Simulation summary

At the CCSD(T)//ωB97X-D3(BJ) level, the gas-phase reaction of CuCl with H2O giving the oxidative-addition product CuH(OH)Cl (remark: the same calculation in ωB97M-V missed its lab check on transition metals' reaction enthalpies; a large T1 diagnostic; a species has a lower, rearranged form; a species is a high-lying triplet, not what would really form) shows a reaction enthalpy at 298 K of 252.8 kJ/mol.

At the PBEsol on rescaled r2SCAN geometries level, a free-standing (111) slab, 0.71 nm thick, of Al3Sc (scandium trialuminide) (Pm-3m, No. 221) (3 layers of atoms, upper face decorated with ordered chlorine adatoms (3.5 nm⁻²), J ∥ [10-1], T = 300 K) (remark: not checked against measurements) shows a ballistic conductance per width (Fermi level shifted by -0.2 eV) of 3.48 G₀/nm, a ballistic conductance per width (Fermi level shifted by -0.1 eV) of 2.58 G₀/nm, a ballistic conductance per width (Fermi level shifted by +0.1 eV) of 3.62 G₀/nm and a ballistic conductance per width (Fermi level shifted by +0.2 eV) of 3.33 G₀/nm.

According to HSE06 on r2SCAN+rVV10 geometries, a slab model of the tetragonal ZrO2 (101) surface (P42/nmc, free-standing, 3 cation layers) (hkl in the 3.6 × 3.6 × 5.2 Å cell setting, 4 H2O/45 Å² adsorbed on each face) (remark: not checked against measurements; sensitive to the arrangement of H) has a magnitude of the difference between its faces' vacuum levels of 0.01 eV and a change in ionisation energy from the bare film (from the bulk band edge, mean of both faces) of -1.66 eV.

According to RPBE//r2SCAN+rVV10, the etch step (*Ge)2(*SiH)GeH + F2(g) → (*Ge)(*SiH)GeHF + *GeF (F2 breaking the Ge-Ge back bond) on Si0.5Ge0.5(100)-(2×1) surface, each dimer atom capped by one H (periodic surface cell, 1.22 nm² in area) (remark: not checked against measurements; one random arrangement of the alloy) has a reaction energy (from the separated reactants to the product) of -4.86 eV.